DFT results

formula & symmetry & method & relative total energy (Cc phase taken as zero) [meV atom⁻¹] \\
\hline
copper germanium telluride (Cu₂GeTe₃) & #43 & PET-OMAD-S (machine-learned potential) & 1.60 \\